DFT results

r2SCAN predicts that Si at the Σ19 (116)[1-10] symmetric tilt grain boundary in bcc W (one solute atom per 0.62 nm²) (remark: only its sign was checked against measurements) has a Rice-Wang change in the work of separation per solute atom (negative if embrittling) (solute left where the cleavage finds it) of -0.42 eV and a change in the work of separation per area (solute left where the cleavage finds it) of -0.11 J/m².
PBEsol predicts that P at the Cu(111)/C-terminated 3C-SiC(1̄1̄1̄) coincidence interface (area per solute 0.72 nm², supercell with 13:9 surface cells, rotation angle 13.9°, in-plane strains in SiC of -1.4% and -1.4%) (remark: not checked against measurements; an idealized interface, with no sites tried inside the SiC) has a segregation energy from a substitutional site in bulk Cu (negative if bound) (most stable site) of -0.82 eV.
r2SCAN gives O on As's site next to O on As's site in zinc-blende AlAs in F-43m (charge +2, C2v symmetry, local vibrational mode: the 3rd highest of 10 found about its light atoms, shared by the defect's O and O) (remark: further local modes may be missing) a share of the mode's kinetic energy (on the other of the defect's two O) of 0.35, a share of the mode's kinetic energy (on one of the defect's two O) of 0.35, a share of the mode's kinetic energy (on an Al 1.90 Å from the defect's O) of 0.10, a share of the mode's kinetic energy (on an Al 1.94 Å from the defect's O, the highest in share of 3 such) of 0.04, a share of the mode's kinetic energy (on an Al 1.94 Å from the defect's O, the 2nd highest in share of 3 such) of 0.04 and a share of the mode's kinetic energy (on an Al 1.94 Å from the defect's O, the 3rd highest in share of 3 such) of 0.02.
rev-vdW-DF2//r2SCAN+rVV10 predicts that the removal of one surface atom as GeS(g) on Ge(100)-p(2×2) + 6.3 S/nm², adsorbed on the bare buckled-dimer surface (1.28 nm² slab cell) (remark: not checked against measurements; a rebuilt layer, which a real surface needn't reach; an upper bound) has a removal energy (at the easiest site found, with any ligands taken from the surface) of 1.90 eV.
r2SCAN+rVV10 gives one Ni atom adsorbed on F-covered TiN(111) (1 ML F at the positions of the next N plane) (no chemical reaction with the support) (remark: this method missed its lab check; rests on an intact structure that is metastable against reacting with the surface; an idealized termination) a binding energy against the free atom (positive if bound) of 1.22 eV.
HSE06 on r2SCAN geometries predicts that an O atom (bonded to 1 In, 2 Ga and 1 Zn; 2.51 Å from the defect) at an O vacancy with one H 3.5 Å away (charge -1; as H on metal; the missing O was bonded to 1 In and 2 Ga; the metals nearest to the vacant site are In at 1.5 Å, Ga at 1.7 Å, In at 2.6 Å, Ga at 2.9 Å and Ga at 3.2 Å) in a-InGaZnO (In:Ga:Zn = 1:2:1) (remark: such values missed their lab check; a learned potential made the glass; metals trap two of the electrons, and in HSE06 such forms are almost never as stable as charge +1) has a quadrupole coupling C_Q of ¹⁷O of 1.59 MHz.
r2SCAN gives a Ga atom (bonded to 6 O; 3.49 Å from the defect) at an O vacancy holding one H (charge -1; as H on metal; the missing O was bonded to 1 In and 2 Ga; nearest metals In at 1.8 Å, Ga at 2.0 Å, Ga at 2.2 Å, Ga at 3.3 Å and Ga at 3.5 Å) in amorphous indium-gallium oxide (1:5 In:Ga) (remark: not checked against measurements; a learned potential made the glass; metals trap two of the electrons, and in HSE06 such forms are almost never as stable as charge +1; without the cell's charged background, about 0.2 eV higher per unit of positive charge; with the core hole its sign may differ) an initial-state Ga 1s binding-energy shift (relative to its element's mean in the defect-free film) of -0.25 eV and an initial-state Ga 1s binding-energy shift (relative to the same atom without the defect) of -0.04 eV.
r2SCAN+rVV10 predicts that the reaction O-Ga(NMe2)2* + H2O → O-Ga(NMe2)(OH)* + HNMe2 (co-reactant's ligand exchange; following O-H* + Ga(NMe2)3 → O-Ga(NMe2)2* + HNMe2; the grafted Ga is bonded to one O and one OH of the surface) on α-cristobalite SiO₂(101) at a hydroxyl coverage of 4.9 nm⁻² (one OH per silanol Si) (A_cell = 1.63 nm²) has a length of the new Ga-O bond in the product of 1.81 Å and a length of the new H-O bond in the product of 0.98 Å.
PBEsol on HSE06 geometries predicts that a fluorine-for-oxygen substitution complexed with an indium-for-hafnium substitution in monoclinic HfO₂ (charge +1, spin 1/2, on the O site with 3 Hf at a mean 2.08 Å, about C1 symmetry, nucleus: O with 3 Hf at 2.04 to 2.19 Å, 2.77 Å from the atom with the most spin) (remark: the sign means little, as η is near 1) has a quadrupole coupling eQVzz/h of ¹⁷O of -1.38 MHz.
PBEsol on HSE06 geometries gives a manganese-for-aluminum substitution in wurtzite AlN (charge +1, spin 3/2, about Cs symmetry, nucleus: Al with 4 N at 1.87 to 1.89 Å, 3.16 Å from the atom with the most spin, mean of 2 alike) (remark: the isotropic part lacks core polarization) an isotropic ²⁷Al hyperfine coupling a of 7.75 MHz and an axial ²⁷Al hyperfine coupling b (A∥ = a + 2b) of 0.88 MHz.
HSE06 + a hydrogenic model with r2SCAN's band mass predicts that interstitial Mg in rhombohedral Bi2Te3 in R-3m (remark: a lower state may be missing; spin-orbit coupling matters here, and is left out; this method missed its lab check) has a transition level above valence band (+2/+1) of 0.86 eV, a transition level below conduction band (+2/+1) of 0.00 eV, a transition level above valence band (+1/0) of 0.86 eV and a transition level below conduction band (+1/0) of 0.00 eV.
rev-vdW-DF2//r2SCAN+rVV10 gives the etch reaction AlF3(s) + PEt3(g) → AlF3(PEt3)(g) of solid AlF₃ in R-3c (remark: only r2SCAN+rVV10 has a lab check's verdict) an overall reaction energy per atom removed of 1.23 eV.
r2SCAN + harmonic transition-state theory gives S migration by the interstitial mechanism in PtAl2 in Fm-3m (at rest S takes a site of Pt and pushes that atom out) (remark: not checked against measurements; the lowest interstitial has a host atom off its site, which may take a high barrier to reach; in the undisturbed crystal it would dissolve less, bind to vacancies much more strongly and perhaps move faster) a log10 of the diffusivity in m²/s (100 °C) of -37.9, a log10 of the diffusivity in m²/s (400 °C) of -24.2, a log10 of the diffusivity in m²/s (800 °C) of -17.8, an activation energy of diffusion (Arrhenius slope at 400 °C) of 2.27 eV and a log10 of the diffusion prefactor D0 in m²/s (400 °C) of -7.2.
HSE06 ΔSCF on r2SCAN geometries gives an O atom (of a hydroxyl; neighbours Ga at 1.91 Å (which has 4 O), In at 2.29 Å (6 O), In at 2.52 Å (4 O); H at 0.997 Å; 1.0 Å from the defect) at interstitial H (charge -1; as a hydroxyl; nearest metals Ga at 2.3 Å, Ga at 2.3 Å, Ga at 2.7 Å, In at 2.8 Å and In at 2.9 Å) in a-InGaZnO (In:Ga:Zn = 2:3:1) (remark: a learned potential made the glass; metals trap two of the electrons, and in HSE06 such forms are almost never as stable as charge +1; without the cell's charged background, about 0.2 eV higher per unit of positive charge) a core-level O 1s binding-energy shift (relative to its element's mean in the defect-free film) of 1.77 eV.
r2SCAN gives SiC in F4̄3m (under [100] uniaxial compressive stress) (remark: on a k-mesh that may miss the band edges) a calculated band gap (at 22% compressive strain) of 0.00 eV, a calculated band gap (at 24% compressive strain) of 0.00 eV, a calculated band gap (at 26% compressive strain) of 0.00 eV, a calculated band gap (at 28% compressive strain) of 0.00 eV and a calculated band gap (at 30% compressive strain) of 0.00 eV.
HSE06 predicts that an oxygen-for-nitrogen substitution complexed with a silicon-for-boron substitution in h-BN in P6₃/mmc (at the measured lattice, charge -1, spin 1/2, about C1 symmetry, nucleus: Si with 2 N at 1.76 to 1.78 Å, part of the defect and with the most spin) (remark: this charge is never the stable one) has a net spin on the atom (in its Voronoi cell) of 0.487 electrons, a net s spin on the atom (in its PAW sphere) of 0.027 electrons, a net p spin on the atom (in its PAW sphere) of 0.192 electrons and a net d spin on the atom (in its PAW sphere) of 0.010 electrons.
RPBE//rev-vdW-DF2 predicts that the bond scission step MoN(PF₃)₃* → Mo(PF₃)₃* + N* on the Mo/N-terminated (001) facet of β-Mo₂N (remark: this method puts whole depositions too far uphill; the program warned about an electronic state) has a reaction energy (each species adsorbed separately) of -0.57 eV.
PBEsol gives Pbca ZrO₂ doped with 3.12% Mg on the cation sublattice, with 1.56% charge-compensating plus 3.12% uncompensated vacancies on the O sublattice (no applied stress, one SQS realization with cell contents Zr₃₁MgO₆₁) (remark: not checked against measurements) a calculated band gap (counting any defect levels) of 1.4 eV.
r2SCAN+rVV10 gives one HF molecule in borosilicate glass with four B to 15 Si (modelled as Si30B8O72) (at one cell's bottleneck, in a ring of 8 Si, 2 B and 10 O atoms, centred 2.1 Å from the nearest atom of the undisturbed glass, closest contact H to O 1.46 Å, at the transition state) (remark: the glass is a bond-switching model) a harmonic wavenumber of the guest with the glass held still (highest mode) of 3400 cm-1, a harmonic wavenumber of the guest with the glass held still (2nd highest mode) of 850 cm-1, a harmonic wavenumber of the guest with the glass held still (3rd highest mode) of 670 cm-1, a harmonic wavenumber of the guest with the glass held still (4th highest mode) of 360 cm-1 and a harmonic wavenumber of the guest with the glass held still (5th highest mode) of 160 cm-1.
PBEsol on HSE06 geometries predicts that Al on Sn's site next to Al on Sn's site in rutile SnO2 in P42/mnm (charge 0, spin 1, about C1 symmetry, nucleus: Al with 6 O at 1.84 to 2.12 Å, part of the defect, 2.12 Å from the atom with the most spin) (remark: not a gapped ground state in this method) has a net spin on the atom (in its Voronoi cell) of -0.011 electrons.
r2SCAN+rVV10 + harmonic transition-state theory on rescaled r2SCAN geometries and vibrations gives interstitial nitrogen diffusion in vanadium silicide VSi₂ in P6₂22 (direction of highest diffusivity, in the (001) plane, exposed to N₂ at 1 bar, treated as a dilute solid solution with no compound precipitation) (remark: not checked against measurements) a log10 of the permeability in atoms/(m s) (100 °C) of -15.6, a log10 of the permeability in atoms/(m s) (400 °C) of -0.9 and a log10 of the permeability in atoms/(m s) (800 °C) of 6.1.
r2SCAN on r2SCAN+rVV10 geometries gives a surface Cu atom (bonded to O; 1.2 Å below the adsorbate-free surface's top heavy atom) beside reacted AlMe2(OiPr) (split into C4H10AlO (on Cu and O) and CH3 (on O)) on pristine Cu₂O (111) facet (adsorbate coverage of 0.81 per nm²) (remark: another termination may be more stable; the surface is metastable, as it has a lower form; includes a rearrangement of the slab; other products may be lower) a Bader charge of Cu (ground state) of 0.26 e and a Bader charge of Cu (with the core hole, counting its charge) of 0.77 e.
rev-vdW-DF2//r2SCAN+rVV10 gives a neutral Sn atom on Si's site in adsorbate-free As-terminated Si(001) surface with 2×1 periodicity (in-plane supercell area 2.36 nm²) (remark: r2SCAN+rVV10 missed its lab check) a segregation energy from the ninth atomic layer to the second atomic layer (negative if favourable) of -0.51 eV, a segregation energy from the ninth atomic layer to the third atomic layer (between the dimer rows) (negative if favourable) of -0.38 eV, a segregation energy from the ninth atomic layer to the fourth atomic layer (between the dimer rows) (negative if favourable) of -0.26 eV, a segregation energy from the ninth atomic layer to the fourth atomic layer (under a dimer row) (negative if favourable) of 0.19 eV and a segregation energy from the ninth atomic layer to the sixth atomic layer (negative if favourable) of -0.02 eV.
r2SCAN predicts that substitutional Ni on the Pt site at the (111) intrinsic stacking fault in Pt in Fm3̄m has a Bader charge of Ni (on the site nearest the fault plane) of 0.64 e, a distance from Ni to its nearest atom (on the site nearest the fault plane) of 2.702 Å, a Bader charge of Ni (far from the fault) of 0.64 e, a distance from Ni to its nearest atom (far from the fault) of 2.725 Å and a relaxation volume (far from the fault) of -3.1 Å³.
r2SCAN gives an O atom (bonded to 1 In and 3 Zn; 2.57 Å from the defect) at an O vacancy (charge +2; the missing O was bonded to 2 In, 1 Ga and 1 Zn; nearest metals Zn at 2.3 Å, Ga at 2.3 Å, In at 2.4 Å, In at 2.4 Å and Zn at 3.7 Å) in non-crystalline InGaZnO₄ formed by cooling at 3 kelvin per picosecond (remark: such values missed their lab check; a learned potential made the glass) a quadrupole coupling C_Q of ¹⁷O of 3.52 MHz and a field-gradient asymmetry η of 0.31.
rev-vdW-DF2 gives an ordered monolayer of the phosphonic acid C6H7O3P (R-PO(OH)2 → RPO3H* + ½ H2, R = phenyl) on adsorbate-free TiC(100) (packing density 4.29 molecules/nm², 2 per supercell) (remark: this kind of calculation missed its lab check) a monolayer thickness (from the uncoated surface's top atom to the molecules', not counting H) of 6.8 Å.
r2SCAN on PBEsol geometries gives Co randomly substituted for Ni in nickel silicide NiSi₂ in Fm3̄m (12.1 defects per 100 lattice sites, i.e. 36% of the Ni sublattice) a density of states at the Fermi level of 0.12 states/(eV atom).
r2SCAN gives an O atom (bonded to 2 In and 2 Zn; 3.07 Å from the defect) at an O vacancy holding two H (charge 0; as two H on metals; the missing O was bonded to 1 In, 1 Ga and 2 Zn; nearest metals Ga at 1.8 Å, Zn at 2.1 Å, In at 2.4 Å, Zn at 2.6 Å and Ga at 3.3 Å) in a-InGaZnO (In:Ga:Zn = 1:1:4) (remark: not checked against measurements; a learned potential made the glass; with the core hole its sign may differ) an initial-state O 1s binding-energy shift (relative to its element's mean in the defect-free film) of 0.04 eV and an initial-state O 1s binding-energy shift (relative to the same atom without the defect) of 0.04 eV.
r2SCAN + T-matrix and Boltzmann transport predicts that Ba on In's site in zinc-blende InP in F-43m (charge -1, no free-carrier scattering, 1e20 defects/cm³) (remark: this method missed its lab check on dopants that give free carriers; rough, as an atom is too loosely held to be harmonic; its structure depends on the supercell's size) has a lattice thermal conductivity at 300 K (with only the defect's mass change) of 55.0 W/(m K).
HSE06 on r2SCAN geometries predicts that a Zn atom (bonded to 4 O; 2.10 Å from the defect) at an O vacancy (charge +2; the missing O was bonded to 1 In, 1 Ga and 1 Zn; nearest metals Ga at 2.1 Å, Zn at 2.1 Å, In at 2.2 Å, Ga at 3.1 Å and Ga at 3.3 Å) in a-InGaZnO (In:Ga:Zn = 3:2:1) (remark: such values missed their lab check; a learned potential made the glass) has a quadrupole coupling C_Q of ⁶⁷Zn of 24.0 MHz.
PBEsol on HSE06 geometries predicts that a chromium-for-zirconium substitution in baddeleyite (ZrO₂) (charge 0, spin 1, about C1 symmetry, nucleus: Zr with 7 O at 2.06 to 2.28 Å, 3.27 Å from the atom with the most spin) (remark: hardly checked against measurements for such a metal; the isotropic part lacks core polarization) has an axial ⁹¹Zr hyperfine coupling b (A∥ = a + 2b) of -0.63 MHz.
r2SCAN-D4/SMD//B3LYP-D4 predicts that the breaking of the Si-N bond in a cluster model of SiCN, Si(CH₃)(NH₂)₂-NHSiH₃, on reaction with H₂F₃⁻ in the aqueous phase (1 M etchant, 3 more waters treated explicitly, associative channel) (remark: this method missed its lab check) has a Gibbs energy of the reactant complex relative to the separated reactants (25 °C) of -18.9 kJ/mol, a Gibbs energy of the first transition state relative to the separated reactants (Si-F forms, 25 °C) of 9.9 kJ/mol, a Gibbs energy of the first intermediate relative to the separated reactants (adduct, 25 °C) of -42.2 kJ/mol, a Gibbs energy of the second transition state relative to the separated reactants (2 H transfers, 25 °C) of -38.3 kJ/mol, a Gibbs energy of the second intermediate relative to the separated reactants (adduct, 25 °C) of -53.0 kJ/mol and a Gibbs energy of the third transition state relative to the separated reactants (Si-F forms, 25 °C) of -14.1 kJ/mol.